First-principles data

| Compound | Symmetry | Case | Functional | Remark | m$_{loc}$(Pd), q = +2, PAW-sphere projection [Bohr magnetons] | m$_{loc}$(Pd), q = +1, PAW-sphere projection [Bohr magnetons] | m$_{loc}$(Pd), q = 0, PAW-sphere projection [Bohr magnetons] | m$_{loc}$(Pd), q = -1, PAW-sphere projection [Bohr magnetons] | m$_{loc}$(Pd), q = -2, PAW-sphere projection [Bohr magnetons] |
|---|---|---|---|---|---|---|---|---|---|
| GaAl$_{7}$N$_{8}$ (gallium aluminum nitride) | Cm | Pd dopant on a Ga site, an ordered alloy | r²SCAN | the spin is unsure | 0.39 | 0.80 | 1.33 | 1.05 | 0.59 |